DFT results

gaseous CuH(vtms) (name: hydrido(vinyltrimethylsilane)copper) was studied in PBE0-D3(BJ)//ωB97X-D3(BJ) (remark: not checked against measurements; the double hybrid and the other functionals disagree), where its vertical ionization energy equals 8.20 eV. the post-reaction complex of the abstraction MoF₆ + H → MoF₅ + HF in the gas phase (2S+1 = 2) was studied in ωB97X-D3(BJ), where its Mo-F distance (bond that the reaction breaks) equals 2.38 Å, its Mo-F Mayer bond order (bond that the reaction breaks) equals 0.21, its H-F distance (bond that the reaction forms) equals 0.94 Å and its H-F Mayer bond order (bond that the reaction forms) equals 0.92. a 5-atom Ru cluster on monolayer MoS2 (lowest form found, unreacted with the surface) was studied in rev-vdW-DF2 (remark: the same calculation in r2SCAN+rVV10 missed its lab check), where its binding energy per atom against isolated adatoms (positive if bound) equals 1.34 eV, its energy to detach one atom as an isolated adatom equals 1.60 eV, its energy per atom relative to the bulk metal equals 2.63 eV and its binding energy per atom against free atoms (positive if bound) equals 4.53 eV. A defect pair of Si-site B and a missing N atom in beta-trisilicon tetranitride (charge +1, spin 1/2, on the N site with 3 Si at a mean 1.73 Å, about Cs symmetry, nucleus: N with 3 Si at 1.73 to 1.75 Å, 3.36 Å from the atom with the most spin, mean of 2 alike) was studied in hybrid DFT (HSE06) (remark: this charge is never the stable one), where its isotropic ¹⁴N hyperfine coupling a equals 1.11 MHz, its axial ¹⁴N hyperfine coupling b (A∥ = a + 2b) equals 0.93 MHz, its quadrupole coupling eQVzz/h of ¹⁴N equals -1.99 MHz, its field-gradient asymmetry η equals 0.10, its net spin on the atom (in its Voronoi cell) equals 0.023 electrons and its net s spin on the atom (in its PAW sphere) equals 0.001 electrons.